First-principles data

r2SCAN+U+rVV10 gives K2Pd2V2OS7 (P21) a theoretical band gap of 1.3 eV.
r²SCAN gives Hf2MnPb2 (I4/mmm) a theoretical band gap of 0.0 eV.
HSE06 gives tetragonal SiTe4O4F20 (I-4, no. 82) a theoretical band gap of 6.0 eV.
HSEsol predicts that orthorhombic AgInTeS (I212121, no. 24) has a theoretical band gap of 1.1 eV.